First-principles data

With r²SCAN, we obtain for IrB₂ (iridium diboride) (P6₃/mmc) a net magnetic moment of 0.0 μB per atom.